Computed values

With optB88-vdW//rev-vdW-DF2, we obtain for MoHOCl3* → MoOCl3* + H* on Mo(110) (remark: this method puts whole depositions too far uphill) a reaction energy at infinite separation of the adsorbed species of -0.56 eV.
Calculations on CH3C(O)O* → CH2C(O)O* + H* on Ru(0001) with rev-vdW-DF2 (remark: not checked against measurements) yield a reaction energy at infinite separation of the adsorbed species of 0.03 eV.
With rev-vdW-DF2//r2SCAN+rVV10, we obtain for the reaction O-H* + AlMe2(OiPr) → O-AlMe(OiPr)* + CH4 (AlMe2(OiPr) = isopropoxodimethylaluminium) at a full inhibitor layer of (dimethylamino)trimethylsilane (bound by SiMe3(NMe2) + H* → SiC3H9* + C2H7N; 2.8 per nm²), less one molecule per cell, on amorphous SiO2 with 4.1 OH per 100 Å² of surface (1.45 nm² periodic slab model) (remark: not checked against measurements; one patch of a glass that a learned potential made; the separated products may be too high; the slab has a lower form) an overall reaction energy, separated reactants to separated products of -1.87 eV.
With rev-vdW-DF2, we obtain for the reaction CH2CCCH* → CH2CC* + CH* on Rh(211) (remark: not checked against measurements) a reaction energy at infinite separation of the adsorbed species of -0.57 eV.